Computed values

At the PBEsol+SOC level, Y3Mg3Pt2Cu in P-62m, #189 shows a phonon energy below which half of the resistivity at 77 K lies of 11 meV.
According to r²SCAN, HfAl4C4 in P-3m1, #164 has a phonon energy below which half of the resistivity at 77 K lies of 14 meV.
According to r²SCAN, CsCl-type CaHg in Pm-3m has a phonon energy below which half of the resistivity at 77 K lies of 5.9 meV.
At the r²SCAN level, B2 NiGa shows a phonon energy below which half of the resistivity at 77 K lies of 11 meV.
According to r²SCAN, Hf2TiN in Immm, #71 has a phonon energy below which half of the resistivity at 77 K lies of 15 meV.
According to r²SCAN, YCo2Si2 in I4/mmm, #139 has a phonon energy below which half of the resistivity at 77 K lies of 19 meV.
According to r²SCAN, La3As2Te in P-3m1, #164 has a phonon energy below which half of the resistivity at 77 K lies of 14 meV.
According to r²SCAN, Hf3Cu4Si2 in P-62m has a phonon energy below which half of the resistivity at 77 K lies of 14 meV.
At the r²SCAN level, Mg3Ru2 in P4_132, #213 shows a phonon energy below which half of the resistivity at 77 K lies of 18 meV.
At the r²SCAN level, W2C in Pbcn shows a phonon energy below which half of the resistivity at 77 K lies of 14 meV.
According to r²SCAN, Mo3P in I-42m has a phonon energy below which half of the resistivity at 77 K lies of 16 meV.
At the r²SCAN level, B2 ScIr in Pm-3m shows a phonon energy below which half of the resistivity at 77 K lies of 12 meV.
According to r²SCAN, YMgPd in P-62m, #189 has a phonon energy below which half of the resistivity at 77 K lies of 11 meV.
At the r²SCAN level, TaW in Pm-3m shows a phonon energy below which half of the resistivity at 77 K lies of 18 meV.
At the r²SCAN level, ScPdGa in Pnma, #62 shows a phonon energy below which half of the resistivity at 77 K lies of 5.6 meV.
At the r²SCAN level, LiLaGe2 in Pnma, #62 shows a phonon energy below which half of the resistivity at 77 K lies of 14 meV.